According to r2SCAN+rVV10//rev-vdW-DF2, AlCl3F(ads) on Al3Ti(110) with Al termination (remark: the same calculation in rev-vdW-DF2 missed its lab check; some starts fell apart, so it may be short-lived) has a formation energy (against Al(s), HCl(g), HF(g) and H2(g)) of -6.84 eV.

According to RPBE on r2SCAN geometries, the inclusion of four hexagonally stacked layers on (111) in Ru [#225] (for the pair of bounding faces) (remark: not checked against measurements) has a fault energy of -1025 mJ/m².

According to PBEsol ΔSCF on HSE06 geometries, an O atom (bonded to 2 Si at 1.59 to 1.65 Å with an angle of 136°; 2.7 Å from the defect's centre; 0.6 Å into the amorphous SiO2 from the SiO2/HfO2 interface nearest the channel's upper face) at an O vacancy (charge 0; 2.7 Å into the amorphous SiO2 from the SiO2/HfO2 interface nearest the channel's upper face) in a stack of HfO2/SiO2/Si(001) (remark: atoms' shifts narrowly missed their lab check; one small model of the interface) has a core-level O 1s binding-energy shift (relative to the same atom without the defect) of -0.31 eV, an initial-state part of the O 1s shift (relative to the same atom without the defect) of -0.10 eV and a final-state (screening) part of the O 1s shift (relative to the same atom without the defect) of -0.21 eV.

At the DFT (PBEsol) level, amorphous Ti54Si36N10 (melt-quenched) (remark: a learned potential made the glass) shows a density of states at the Fermi level of 0.66 states/(eV atom).

At the r2SCAN meta-GGA level, an In atom (with a share of the trapped electrons; neighbours O at 2.14, 2.24, 2.27 and 2.31 Å; nearest metal Zn at 2.80 Å; 2.67 Å from the defect) at interstitial H (charge -1; as a hydroxyl; nearest metals In at 2.3 Å, Zn at 2.4 Å, In at 2.5 Å, Zn at 2.5 Å and In at 2.7 Å) in amorphous 4:1:1 indium-gallium-zinc oxide (remark: such values missed their lab check, which had only other elements; a learned potential made the glass; it may ionize in a larger cell; metals trap two of the electrons, and in HSE06 such forms are almost never as stable as charge +1; the sign means little, as η is near 1) shows a quadrupole coupling C_Q of ¹¹⁵In of 223 MHz and a field-gradient asymmetry η of 0.92.

According to r2SCAN meta-GGA, a C interstitial defect in TiSi [#62] (lowest-energy site, C coordinated by 2 Si and 4 Ti, C from CH4 with H2 as by-product) (remark: not checked against measurements) has a solution energy (without zero-point energy) of 3.00 eV and a solution energy (with zero-point energy) of 2.44 eV.

According to transition-state theory on ωB97M-V//r2SCAN+rVV10, aniline adsorbed on m-HfO2(-111) with surface hydroxyls present as bridging OH (2.3 nm⁻²) and terminal OH (2.3 nm⁻²) (lateral cell area 1.31 nm², under 10 Pa of gas) (remark: not checked against measurements) has a log10 of the equilibrium fractional coverage by the intact molecule, ignoring reactions (250 °C) of 0.0.

According to RPBE + transition-state theory with r2SCAN vibrations, Pt2Si [#139] (Si excess of 0.2 at.%) (remark: the same calculation in r2SCAN missed its lab check on diffusion in compounds; a lower path may exist) has a Arrhenius activation energy at 300 °C of the net-transport (not tracer) diffusivity of Pt (along c) of 0.95 eV, a log10 of the net-transport (not tracer) diffusivity of Pt in cm²/s at 100 °C (along c) of -17.9, a log10 of the net-transport (not tracer) diffusivity of Pt in cm²/s at 300 °C (along c) of -13.3 and a log10 of the net-transport (not tracer) diffusivity of Pt in cm²/s at 400 °C (along c) of -12.1.